{"compound": "O-for-N substitution at the (21-30) 180° domain wall of wurtzite-structure AlN", "system": "kinked IDB*, kink spacing 2½ cells, migrating by kink motion, charge state +1, one defect per 123 Å² of wall", "method": "LDA on r2SCAN+rVV10 geometries", "remark": "not checked against measurements; uncorrected for its images' field, which can attract the wall", "defect binding energy at the domain wall, where positive values favour binding [eV]": 0.140, "abs(ΔE) between the two domains [eV]": 0.000}
{"compound": "Zr in place of Hf at the 180° domain wall on (100) in polar orthorhombic (Pca21) HfO2", "system": "with the tetragonal pattern kept and the polar layers in register, charge 0, defect at (0.5, 0, 0.5) of the non-polar parent's cell, one defect per 51 Å² of wall", "method": "HSE06 on r2SCAN+rVV10 geometries", "remark": "not checked against measurements; the fixed cell favours places midway through a step", "defect binding energy at the domain wall, where positive values favour binding [eV]": 0.005}
{"compound": "H⁺ attached to O at the 180° (010) DW in polar o-phase HfO2 (Pca2_1)", "system": "reversal of the tetragonal pattern with no offset of the polar layers, giving a local Pbca motif, +1 charge state, defect at (0.25, 0.75, 0.25) referred to the nonpolar parent lattice, oxygen site with 3-fold coordination, wall coverage of one defect per 53 Å²", "method": "HSE06 on r2SCAN+rVV10 geometries", "remark": "not checked against measurements; uncorrected for its images' field, which can attract the wall", "defect binding energy at the domain wall, where positive values favour binding [eV]": 0.016, "abs(ΔE) between the two domains [eV]": 0.000}
{"compound": "a vacancy of O at the 180° domain wall on (100) in polar orthorhombic (Pca21) Hf0.5Zr0.5O2", "system": "with the tetragonal pattern reversed and the polar layers in register, cations ordered in planes that alternate along c, charge +2, defect at (0.25, 0.25, 0.25) of the non-polar parent's cell, 4-fold O site, one defect per 51 Å² of wall", "method": "HSE06 on r2SCAN+rVV10 geometries", "remark": "not checked against measurements; the wall slides freely from some places; uncorrected for its images' field, which can attract the wall", "defect binding energy at the domain wall, where positive values favour binding [eV]": 0.422}
{"compound": "Ti in place of Hf at the 180° domain wall on (010) in polar orthorhombic (Pca21) HfO2", "system": "with the tetragonal pattern reversed and the polar layers in register, which is locally Pbca, charge 0, defect at (0, 0, 0) of the non-polar parent's cell, one defect per 53 Å² of wall", "method": "HSE06 on r2SCAN+rVV10 geometries", "remark": "not checked against measurements", "defect binding energy at the domain wall, where positive values favour binding [eV]": -0.003, "abs(ΔE) between the two domains [eV]": 0.000}
{"compound": "proton bound to O at the 180° domain wall on (100) in tetragonal BaTiO3", "system": "a and b fixed to the SrTiO3 lattice, q = +1, defect site (0.5, 0, 0.5) in the paraelectric reference cell, 65 Å² of wall per defect", "method": "r2SCAN on r2SCAN+rVV10 geometries", "remark": "not checked against measurements; uncorrected for its images' field, which can attract the wall", "defect binding energy at the domain wall, where positive values favour binding [eV]": 0.010, "abs(ΔE) between the two domains [eV]": 0.000}
{"compound": "180° domain wall on (010) in ferroelectric orthorhombic Pca2_1 HfO2 with Gd substituted for Hf at the wall", "system": "defect of charge -1 at (0, 0, 0) in paraelectric parent coordinates, one per 53 Å² of Pbca-like wall, tetragonal pattern inverted, polar layers unshifted", "method": "HSE06 on r2SCAN+rVV10 geometries", "remark": "not checked against measurements; uncorrected for its images' field, which can attract the wall", "defect binding energy at the domain wall, where positive values favour binding [eV]": 0.053, "abs(ΔE) between the two domains [eV]": 0.000}
{"compound": "Fe in place of Ti paired with a vacancy of O at the head-to-tail 90° domain wall on (101) in tetragonal PbTiO3", "system": "charge +1, defect at (0.5, 0.5, 0.5) and (0.5, 0.5, 0) of the non-polar parent's cell, one defect per 89 Å² of wall", "method": "HSE06 on r2SCAN+rVV10 geometries", "remark": "not checked against measurements; the periodic cell distorts the wall's potential step; uncorrected for its images' field, which can attract the wall", "defect binding energy at the domain wall, where positive values favour binding [eV]": 0.295, "abs(ΔE) between the two domains [eV]": 0.173}